Calculated properties

interstitial Li in amorphous Si4O5N2 (charge +1, Fermi level at mid-gap, mean over cells' lowest sites) was studied in r2SCAN meta-GGA (remark: not checked against measurements; a learned potential made the glass), where its solution energy (against bulk Li) equals -1.36 eV and its solution energy (against a free Li atom) equals -2.94 eV.

Sr-doped 180° (100) domain wall (Sr on the Hf site) in the polar orthorhombic Pca2_1 phase of Hf0.5Zr0.5O2 (with the tetragonal pattern reversed and the polar layers in register, cations ordered in planes that alternate along c, charge -2, defect at (0, 0, 0) of the non-polar parent's cell, one defect per 51 Å² of wall) was studied in LDA on r2SCAN+rVV10 geometries (remark: not checked against measurements; uncorrected for its images' field, which can attract the wall), where its binding energy to the wall (positive if they attract) equals 0.277 eV and its size of its energy difference between the two domains equals 0.003 eV.

Within r2SCAN-D4//ωB97X-D3(BJ), the gas-phase ion-pair formation e⁻ + GaH3(NHMe2) → GaH2(NHMe2)⁺ + H⁻ + e⁻ (remark: not checked against measurements) is found to have a thermochemical threshold energy at 0 K of 8.26 eV.

Within DFT (PBEsol), RbTe6 [C2/c] (r2SCAN structure, axes b < a < c) (remark: without dispersion, so weakly bound layers or chains may lie too far apart) is found to have a product ρλ of resistivity and mean free path (constant mean free path, from the conductivity's mean over directions) of 40.7 ×10⁻¹⁶ Ω m².

Within r2SCAN-D4//ωB97X-D3(BJ), the gas-phase dissociative ionization e⁻ + SnCl3(OAc) → SnCl2(OAc) + Cl⁺ + 2 e⁻ (remark: not checked against measurements) is found to have a thermochemical threshold energy at 0 K of 16.46 eV.

Within a collision-limit estimate on r2SCAN-D4//PBE0-D3(BJ), the gas-phase reaction TeCl(NMe2) → TeCl + NMe2 (remark: not checked against measurements; spin-orbit coupling is treated only roughly) is found to have a log10 of an upper bound on the high-pressure rate constant in s⁻¹ (200 °C) of -1.0, a log10 of an upper bound on the high-pressure rate constant in s⁻¹ (300 °C) of 2.4 and a log10 of an upper bound on the high-pressure rate constant in s⁻¹ (400 °C) of 4.8.

Within DFT-LDA, monoclinic (P21/c) HfO2 with uncompensated vacancies on 1.56% of the O sites (clamped to the polar phase's (001) plane at +2% biaxial strain, in its own lowest orientation, Hf32O63 cell) (remark: not checked against measurements) is found to have a mean static permittivity (at fixed strain) of 17.4, a static permittivity normal to the film (at fixed strain, with its long axis in the film's plane and its twofold axis in the film's plane) of 20.2, a mean optical permittivity of 5.13, a lowest principal static permittivity (at fixed strain) of 14.5, a middle principal static permittivity (at fixed strain) of 17.5 and a highest principal static permittivity (at fixed strain) of 20.2.

Within RPBE ΔSCF on r2SCAN+rVV10 geometries, a surface Ti atom (bonded to H and 5 N; 0.1 Å above the adsorbate-free surface's top heavy atom) beside reacted HF (split into F (on Ti) and H (on Ti)) on pristine TiN(100) (coverage 0.86 per nm²) (remark: its lab check passed, but had no case like this; other products may be lower) is found to have a core-level Ti 2p3/2 binding-energy shift (relative to the substrate's own line) of 0.21 eV.

The etch step (*O)SiF3 + CF4(g) → *OCF3 + SiF4(g) (CF4 breaking the last Si-O back bond; once the site has reacted with 1 HF) on amorphous SiO2 with 4.1 F per nm² (at the Si that starts bonded to F at 1.56, F at 1.57, F at 1.57 and O at 1.61 Å, whose 1.61 Å bond breaks, 1.45 nm² cell) was studied in transition-state theory on HSE06-D3(BJ)//r2SCAN+rVV10 with a ωB97M-V cluster correction (remark: r2SCAN+rVV10 missed its lab check on barriers; one patch of a glass that a learned potential made; one site of one small amorphous model; the surface is metastable, as it has a lower form), where its log10 of the rate of crossing the barrier in s⁻¹ (from the gas at 1 Torr, per free site, 25 °C) equals -51.4, its log10 of the rate of crossing the barrier in s⁻¹ (from the gas at 1 Torr, per free site, 250 °C) equals -28.7, its log10 of the rate of crossing the barrier in s⁻¹ (from the gas at 1 Torr, per free site, 600 °C) equals -16.4 and its log10 of the rate constant of crossing the barrier in s⁻¹ (from the adsorbed state, 25 °C) equals -42.5.

Within PBEsol ΔSCF on r2SCAN+rVV10 geometries, a surface Zn atom (bonded to 3 O, and to N of the adsorbate; 1.7 Å below the adsorbate-free surface's top heavy atom) beside intact adsorbed N2O on bare a-InGaZnO4 surface (coverage 0.86 per nm²) (remark: its lab check passed, but had no case like this; one small patch, and a learned potential made the glass) is found to have a core-level Zn 2p3/2 binding-energy shift (relative to the substrate's own line) of 0.69 eV.

An O atom (in C4FeO4; bonded to C; one of 4 alike) of reacted Fe(CO)5 (split into C4FeO4 (on Cu) and CO (on Cu)) on clean Cu(111) surface (coverage 1.14 per nm²) was studied in PBEsol ΔSCF on r2SCAN+rVV10 geometries (remark: its lab check passed, but had no case like this; other products may be lower), where its core-level O 1s binding energy (from the Fermi level, calibrated to one measured line) equals 531.68 eV.

Within RPBE//rev-vdW-DF2, the dissociation of BH2N(C(CH3)(NCH3))(CH3)* into Me-amd* and BH2* on Ru(10-11) (Me-amd: N,N'-dimethylacetamidinate) (remark: not checked against measurements) is found to have a reaction energy (each species adsorbed separately) of -0.07 eV.